First-principles data

Fe on Si's site near the interface of pseudomorphic Si0.75Ge0.25 on Si(001), depth 2.1 Å in Si$_{0.75}$Ge$_{0.25}$ from interface 1, 4 Si nearest neighbours / HISS (remark: one site in one model) / E(0/-1) − E$_V$, with E$_V$ of Si$_{0.75}$Ge$_{0.25}$ 0.29 eV / E(-1/-2) − E$_V$, with E$_V$ of Si$_{0.75}$Ge$_{0.25}$ 0.96 eV
InN(0001) surface with spectator H adatoms away from the reaction site, reaction GaCl(g) + NH2* → NH(GaHCl)* (insertion in a surface bond) at a surface In atom, 0.75 ML H coverage, H on an adjacent In, 1.30 nm² surface cell / r²SCAN+rVV10 (remark: not checked against measurements; other bonds change too; the surface rearranged as it relaxed) / forward barrier from the beginning of the reaction path 2.75 eV / saddle-point energy relative to the separated reactants 0.90 eV / reverse barrier 2.15 eV
zinc-blende InP (F-43m), Be on In's site next to P on In's site, charge +1, Cs symmetry, local vibrational mode: the 6th highest of 14 found about its light atoms, mostly of atoms other than the defect's Be and P, in a phonon gap / r²SCAN (remark: further local modes may be missing; the cell may be too small) / proportion of the vibrational mode's kinetic energy localised on one phosphorus atom 2.29 Å from the defect's phosphorus 0.61 / proportion of the vibrational mode's kinetic energy localised on one phosphorus atom 2.28 Å from the defect's phosphorus 0.16 / squared amplitude of the normalized mass-weighted eigenvector on a P atom 2.29 Å from the defect Be 0.03
α-cristobalite SiO$_2$(101) slab bearing 4.9 single silanols (≡Si-OH) per square nanometer of surface, band of the Si-O stretch of O bonded to Hf and Si (mixed with the Hf-O stretch of O bonded to Hf and Si; one mode per cell) at the reacting site after the step O-HfCl3* + H2 → O-HfHCl2* + HCl (earlier: HfCl4 binds at O-H and loses Cl as HCl), cell covering 1.6 square nanometres / HSE06-D3(BJ) (remark: not checked against measurements; the product may have lower forms) / IR band intensity per simulation cell (electric field along the surface normal) 270 km/mol
amorphous GaZnO_x (Ga/Zn = 2/1), O atom (bonded to 1 Ga and 2 Zn; 3.38 Å from the defect) at an O vacancy holding one H (charge +1; as H on metal; the missing O was bonded to 3 Ga; nearest metals Ga at 1.7 Å, Ga at 2.1 Å, Ga at 3.0 Å, Ga at 3.0 Å and Zn at 3.1 Å) / r²SCAN (remark: such values missed their lab check; a learned potential made the glass) / ¹⁷O NMR quadrupolar coupling parameter C_Q 5.46 MHz / η (EFG) 0.42
Ag_i point defect near the interface of a-Al$_2$O$_3$ on a-InGa$_3$Zn$_2$O$_8$, depth 1.5 Å in amorphous InGa$_3$Zn$_2$O$_8$ measured from interface 2, bonds to 4 O in the +3 charge state and to 3 O and 1 Zn in the +1 state / TASK (remark: one site in one model; one charge is only metastable; the glass itself may hold the carrier; includes a wider rearrangement of the stack; the defect moves or rebonds away from this site; not converged with the cell's size) / defect level (+3/+1) above E$_V$ of a-InGa$_3$Zn$_2$O$_8$ -0.14 eV / defect level (+2/+1) above E$_V$ of a-InGa$_3$Zn$_2$O$_8$ -0.28 eV
amorphous InZnO_x (In/Zn = 1/5), In atom (bonded to 4 O; to 5 O without the defect; 2.71 Å from the defect) at an O vacancy (charge +2; the missing O was bonded to 3 In and 1 Zn; nearest metals In at 2.3 Å, In at 2.4 Å, In at 2.7 Å, Zn at 2.8 Å and Zn at 3.2 Å) / LAK on r²SCAN geometries (remark: such values missed their lab check, which had only other elements; a learned potential made the glass) / ¹¹⁵In quadrupole coupling C_Q (eQV_zz/h) 208 MHz
dissociation of adsorbed SiH$_2$OC(CF$_3$)(CHC(CF$_3$)(O)) into adsorbed SiHOC(CF$_3$)(CHC(CF$_3$)(O)) and an adsorbed H atom on the (100) surface of Rh / rev-vdW-DF2 (remark: the saddle is mainly another motion than the bond's breaking; further bonds break past the saddle) / silicon-hydrogen distance in the activated complex (bond being broken) 1.52 Å / magnitude of the TS imaginary frequency with the slab atoms held fixed 69 cm⁻¹ / net atomic Bader charges summed over the adsorbate in the transition state -0.46 e / ZPE correction to the forward barrier -0.03 eV
CdTe (F-43m, no. 216), under uniaxial strain perpendicular to (110), in-plane lattice parameters fixed / r²SCAN / true stress in tension at 1.2% strain 0.74 GPa / true stress in tension at 3% strain 1.77 GPa / true stress in tension at 6% strain 3.34 GPa / true stress in tension at 9% strain 4.64 GPa / true stress in tension at 12% strain 5.64 GPa / true stress in tension at 15% strain 6.33 GPa
a shorted capacitor of polar (Pca21) ZrO2 (001) between RuAl(110) electrodes, 8 cation planes thick, CsCl-type RuAl strained to fit the film, abrupt single-domain model, polarization counted from cubic fluorite, polarized from bottom to top, with one O moved from the film's outermost layer into the electrode at the top interface, one per 80 Å², neutral cell / PBEsol on r²SCAN+rVV10 geometries (remark: the same calculation in r2SCAN+rVV10 missed its lab check; includes a change in the film far from the defect; includes a slide or shear of the stack) / total-energy change for uptake of that oxygen atom by the electrode 1.88 eV
Co2Si (Pnma), randomly placed Co atoms on Si sites, 3.1 per 100 lattice sites, or 9% of the Si sites, begun with parallel moments, atoms at rest, averaged over directions / PBEsol + Kubo-Greenwood (remark: may be somewhat high, as the method gives the perfect crystal a resistivity too; unreliable and perhaps mostly an artifact, as the method gives even the perfect crystal a sizable resistivity; the host has few or slow carriers, so it may be off severalfold; functionals differ widely on it; any ferromagnetism of this host is weak, and may not be real) / ρ$_0$↑ (↑ = spin parallel to the starting moments) 140 uOhm cm / residual electrical resistivity of the down-spin subband alone (initial moments taken as spin up) 310 uOhm cm
p(2×2)-O on Ru(0001) at a quarter monolayer in hcp hollows, band of the Hf-N stretch of N bonded to two C and Hf (mixed with the torsion of CH3 bonded to N; the lower in wavenumber of 2 such; one mode per cell) at the reacting site after the step Hf(NMe2)4 → Hf(NMe2)3* + NMe2*, cell covering 1.0 square nanometres / PBEsol (remark: the product may have lower forms) / average bond length for the stretching mode 2.070 Å
WSi$_2$, [1-11] step on the (110) surface, (4 3 -1) vicinal of the C11b structure (terraces 13.7 Å), one-layer unreconstructed stoichiometric step edge, terminated as favoured by PBEsol at midpoint chemical potentials, lowest-CN atom Si with 5 neighbours / r²SCAN+rVV10 on rescaled PBEsol geometries (remark: such dipoles came out smaller than the few measured ones) / electric dipole moment of one repeat length of step (positive for work function change ΔΦ < 0) -0.246 D
the aqueous oxidation of the Si-H bond of Si(SiH3)2F-H (a cluster model of silicon) by peracetic acid with HF, 3 further explicit waters, etchant at 1 mol/L, its parts already together, multistep oxidation / r²SCAN-D4/SMD//B3LYP-D4 (remark: this method missed its lab check) / relative Gibbs energy of the pre-reactive complex (25 °C, separated reactants as zero) 22.5 kJ/mol / ΔG of the adduct intermediate with respect to the separate reactants at 25 °C 30.9 kJ/mol / Gibbs energy of the second transition state relative to the separated reactants, H–O forms, Si–H breaks, O–O breaks and 2 H transfers, 25 °C 45.9 kJ/mol / relative Gibbs energy of the post-reaction complex (25 °C, separated reactants as zero) -420.4 kJ/mol
H_i point defect near the interface of a-La$_2$O$_3$ on a-SiO$_2$, a-La$_2$O$_3$ side, 2.8 Å from interface 1, nearest neighbors 1 La and 1 O (q = +1), 4 La (q = -1) / HISS (remark: one site in one model; a metastable level in HSE06; the H stays a proton, with its electrons on the stack's own atoms; the same calculation in HSE06 missed its lab check) / defect level (+1/0) above E$_V$ of a-La$_2$O$_3$ 4.66 eV
corundum (Al$_2$O$_3$), substitutional Ca impurity at the Al site adjacent to a substitutional F impurity at the O site, charge -1, spin 1/2, about C1 symmetry, nucleus: Al with 5 O at 1.83 to 2.03 Å, with the most spin / HSE06 (remark: this charge is never the stable one; the isotropic part lacks core polarization) / smallest-magnitude principal value of the ²⁷Al hyperfine tensor 733 MHz / intermediate-magnitude principal component of A(²⁷Al) 734 MHz / aluminum-27 A-tensor principal value with the largest magnitude 823 MHz